Computed values

crystal & space group & case & theory & remark & result \\
\hline
Mn$_3$Pd$_4$Zn intermetallic & I4/mmm, tetragonal & Ga$_{\mathrm{Zn}}$, 1 out of 4 & DFT (PBEsol) & - & substitutional energy -0.39 eV \\
half-Heusler BiPtYb & - & Pd$_{\mathrm{Pt}}$, 1 out of 16 & r2SCAN meta-GGA & - & lattice parameter along the a axis 6.709 Å; average nearest-neighbor distance at the 8-coordinate dopant site 2.907 Å; volume change per atom -0.004 % \\
thallium cadmium antimonide TlCdSb & - & (010) film, thickness ≈ 10 Å, In substituted for the outermost Tl & HISS+SOC & - & IP 4.28 eV \\
strontium copper manganese selenide SrCuMnSe$_3$ & Cmcm, orthorhombic & - & HSE06 hybrid DFT & - & density of states within about 0.4 eV of the Fermi energy 0.313 states/eV per atom; spin polarization near the Fermi level 83.13 %; maximum atom-resolved spin moment 4.405 μB \\
AuLaSrSTe$_2$ & Cmcm, orthorhombic & Na$_{\mathrm{Sr}}$, 1 out of 6 & mBEEF & doubtful: it includes the strain energy of another functional's geometry & substitutional energy 2.27 eV \\
Co$_2$Pt$_2$Cu intermetallic & Imm2, orthorhombic & (110) surface plane, 8.5-Å-thick slab & HSE06 hybrid DFT & - & calculated band gap 0.00 eV \\
RhAl2 & I4/mmm & - & BEEF-vdW & - & mean atomic volume 14.3 A^3/atom \\
Ba2Rh & P-3m1 & - & DFT (PBEsol) & - & mean atomic volume 39.4 A^3/atom \\
scandium silver arsenide ScAgAs$_2$ & - & (101) film, thickness ≈ 11 Å, indices referred to the ordered cell & TASK & - & vacuum work function 2.87 eV \\
SrCaMg4Al4N8 & P1 & - & HSE06 hybrid DFT & - & E$_{form}$ -1.16 eV/atom \\
Ni$_6$CoPt intermetallic & P-6m2, hexagonal & - & BEEF-vdW & - & magnetic moment per atom 0.74 μB per atom \\
Mg$_3$Hf$_3$Zr intermetallic & P6$_3$/m, hexagonal & neutral v$_{\mathrm{Mg}}$, 28-atom supercell, referenced to the pure elements & DFT (PBEsol) & - & E$_f$ 1.77 eV \\
Ti$_2$WNi intermetallic & Fm-3m, cubic & Hf$_{\mathrm{Ti}}$, 1 out of 16 & r2SCAN meta-GGA & - & density of states within about 0.4 eV of the Fermi energy 0.619 states/eV per atom \\
LuF3 & Pm-3m & neutral Lu vacancy, 32-atom cell & r2SCAN meta-GGA & - & total magnetic moment per cell 3 μB; maximum atom-resolved spin moment 0.472 μB \\
orthorhombic CaTiO3 & Pnma & (001) surface, 10.7 Å film & r2SCAN meta-GGA & - & IP 6.40 eV \\
yttrium aluminum antimonide Y$_6$AlSb$_2$ & P-62m, hexagonal & neutral v$_{\mathrm{Y}}$ (11-fold site), 27-atom supercell, referenced to the pure elements & r2SCAN meta-GGA & - & E$_f$ 1.80 eV \\
barium platinum gallium arsenide Ba$_2$Pt$_6$GaAs & R-3m, rhombohedral & - & HSE06 hybrid DFT & - & density of states within about 0.2 eV of the Fermi energy 0.336 states/eV per atom \\
barium titanium oxide Ba$_2$Ti$_2$O$_5$ & P4/mmm, tetragonal & Hf$_{\mathrm{Ti}}$, 1 out of 8 & DFT (PBEsol) & - & density of states within about 0.4 eV of the Fermi energy 0.370 states/eV per atom \\
Ru$_2$ZnAl$_3$ intermetallic & P4/mmm, tetragonal & (101) surface plane, 5.8-Å-thick slab & DFT (PBEsol) & - & density of states within about 0.2 eV of the Fermi energy 0.594 states/eV per atom \\
Ta$_3$W$_2$Mo$_3$ intermetallic & Immm, orthorhombic & (010) surface plane, 9.0-Å-thick slab & EAM (force field) & - & specific surface energy 2.24 J m⁻² \\
ordered MgSe$_{0.5}$Te$_{0.5}$(11-20) slab & P3m1, trigonal & 11.0-Å-thick slab & r2SCAN meta-GGA & - & specific surface energy 0.38 J m⁻² \\
Hf3TiBi2P2 & P3m1 & (11-20) surface, 7.5 Å film & HSE06 hybrid DFT & - & calculated band gap 0.00 eV \\
ordered Hf$_{0.5}$Zr$_{0.5}$Ga$_3$ & P4/mmm, tetragonal & Sn$_{\mathrm{Ga}}$ (next to 8 Ga and 4 Hf), 1 out of 24 & BEEF-vdW & doubtful: it includes the strain energy of another functional's geometry & substitutional energy 1.04 eV \\
Y$_6$Zn$_5$Al intermetallic & Cmmm, orthorhombic & (010) surface plane, 15.0-Å-thick slab & DFT (PBEsol) & - & density of states within about 0.2 eV of the Fermi energy 0.888 states/eV per atom \\
CaFAt & P4/nmm, tetragonal & sheet, 2 monolayers & DFT-LDA & - & electron affinity χ 3.12 eV \\
Sr2IrO3 & Immm & - & SevenNet-0 (machine-learned potential) & - & mean atomic volume 15.6 A^3/atom \\
Ag$_2$GeS$_2$Se(100) slab & Cmc2$_1$, orthorhombic & 17.7-Å-thick slab & HSE06 hybrid DFT & - & mean NN distance 2.329 Å; extent of the slab's atomic coordinates along the surface normal 15.86 Å; minimum distance between any two atoms 2.179 Å \\
BaPdAg$_2$Ga$_4$ intermetallic & R-3m, rhombohedral & Cu$_{\mathrm{Pd}}$, 1 out of 4 & HSE06 hybrid DFT & - & density of states within about 0.4 eV of the Fermi energy 0.340 states/eV per atom \\
Zr$_6$C$_2$NSe$_3$ & C2/m, monoclinic & Cl$_{\mathrm{Se}}$ (site 1 of 2), 1 out of 9 & r2SCAN meta-GGA & - & lattice parameter along the a axis 6.039 Å; b-axis lattice constant 10.46 Å; lattice constant c 6.582 Å; average nearest-neighbor distance at the 6-coordinate dopant site 2.872 Å; volume change per atom -0.093 % \\
La8CuSn2 & P-1 & In substituting for Sn, 1 in 6 & r2SCAN meta-GGA & - & density of states within about 0.4 eV of the Fermi energy 1.056 states/eV per atom \\
V$_5$Pd intermetallic & C2/m, monoclinic & (110) surface plane, 11.4-Å-thick slab & rVV10 & - & density of states within about 0.2 eV of the Fermi energy 1.036 states/eV per atom \\
tin hafnium molybdenum sulfide SnHf$_2$MoS$_8$ & C2/m, monoclinic & neutral v$_{\mathrm{Hf}}$, 24-atom host supercell & r2SCAN+SOC & - & density of states within about 0.4 eV of the Fermi energy 0.293 states/eV per atom \\